SiO₂ (silica) in P6₂22 was studied in Vashishta (force field), where its relative energy E_rel (reference: P3221 structure) equals 14.11 meV/atom.
AgCoGe₂ in Pmn2₁ (at p = 4.5 GPa) was studied in DFT-PBEsol, where its lattice parameter a equals 3.344 Å, its lattice constant b equals 5.741 Å, its c-axis length equals 6.110 Å, its ρ_calc equals 8.836 g/cm3, its average nearest-neighbor distance equals 2.387 Å and its smallest first-neighbour distance of silver equals 2.430 Å.
ordered Ta₅Ge₁.₅Si₁.₅ in Fmm2 (uniaxial strain ε = -1% along [100]) was studied in DFT-PBE, where its density of states N(E) averaged over approximately EF ± 0.4 eV equals 0.379 states/eV per atom, its energy difference ΔE with respect to the unstrained lattice equals 1.585 meV/atom and its longitudinal stress in uniaxial tension (+) or compression (−) equals -2.937 GPa.
IMgPZn in P3m1 (at p = 4 GPa) was studied in DFT-PBEsol, where its cell volume per atom equals 24.9 A^3/atom.
Within PBE+D3(BJ), Bi₂Cd₃Cl₈S₂ in C2/m is found to have a hole effective mass (harmonic mean over directions) of 1.765 m_e.
O₆Te₂TiZr₃ in Pm (under biaxial strain of +0.8% in the (010) plane) was studied in DFT-PBE, where its density of states N(E) averaged over approximately EF ± 0.4 eV equals 0.144 states/eV per atom, its energy difference ΔE with respect to the unstrained lattice equals 0.577 meV/atom and its mean in-plane stress σ∥ (positive = tensile) equals 0.870 GPa.
Ge₂HfO₈Si in C2/m was studied in DFT-PBEsol, where its cell volume per atom equals 9.7 A^3/atom.
AlCdInO₄ in R3m ((0001) in-plane biaxial strain of +1.5%, no out-of-plane cell relaxation) was studied in LAK, where its me* equals 0.26 m_e.
Within DFT-PBEsol, SnSiO4 in Pmn21 (+0.75% biaxial strain in the (100) plane) is found to have a lattice parameter a of 2.948 Å, a lattice constant b of 9.173 Å, a c-axis length of 4.463 Å, a ρ_calc of 5.801 g/cm3, an average nearest-neighbor distance of 1.869 Å and a smallest first-neighbour distance of tin of 2.005 Å.
MoAs₂ (molybdenum diarsenide) in C2/m (relaxed from C2) was studied in DFT-PBEsol, where its density of states N(E) averaged over approximately EF ± 0.2 eV equals 0.349 states/eV per atom and its relative energy E_rel (reference: C2/m structure) equals 0.00 meV/atom.
Within DFT-r2SCAN, cubic perovskite cesium tin fluoride is found to have a bulk modulus K of 48 GPa.
Within DFT-PBE, CuOSSr in Pmmm (remark: doubtful) is found to have a density of states N(E) averaged over approximately EF ± 0.2 eV of 0.313 states/eV per atom.
Hf₂O₈SiSn in Pmmn was studied in DFT-PBEsol, where its ρ_calc equals 7.872 g/cm3, its average nearest-neighbor distance equals 1.913 Å, its lattice parameter a equals 6.546 Å, its lattice constant b equals 6.596 Å and its c-axis length equals 6.172 Å.
HgMgS₃Zn in P3m1 was studied in GW (G₀W₀@PBE), where its calculated minimum direct band gap equals 1.599 eV.
As₆BGa₅ in P3m1 (under biaxial strain of +3% in the (101̄0) plane) was studied in DFT-PBE (remark: doubtful: the gap is so narrow that the bands may be crossed or inverted), where its calculated minimum direct band gap equals 0.046 eV.
Within DFT-PBEsol, CrNbS₄ in Cmmm (under biaxial strain of -2.25% in the (001) plane) is found to have a cell volume per atom of 17.8 A^3/atom.
Cs3K3FeO4 in P63mc was studied in PBE+U, where its E_f equals -1.29 eV/atom.
Within r2SCANh, YScAlN3 in P3m1 (on the lattice of YScGaN3) is found to have a calculated VBM–CBM gap of 1.39 eV.
Within AM05, L12 GeNi₃ (at p = 2 GPa) is found to have a cell volume per atom of 10.9 A^3/atom.
Within DFT-PBEsol, HgBa2MnO4 in P4/mmm is found to have a cell volume per atom of 18.0 A^3/atom.
Within DFT-r2SCAN, CdSTe₅Zn₅ in P3m1 is found to have a Debye characteristic temperature from elastic data of 218.8 K.
Co₃Fe₂Ni₃ in P4mm (uniaxial strain ε = -0.5% along [001]) was studied in MACE-MPA-0 (machine-learned potential), where its cell volume per atom equals 11.2 A^3/atom.
Within DFT-PBEsol, In₂Pt in Fm3̄m (at p = 1 GPa) is found to have a density of states N(E) averaged over approximately EF ± 0.2 eV of 0.376 states/eV per atom and an average Fermi velocity of 11.45 10⁵ m/s.
GaInSeTe in R3m (under biaxial strain of +1.5% in the (0001) plane) was studied in DFT (LDA) (remark: without LO-TO splitting), where its top zone-centre optical mode equals 253 cm⁻¹.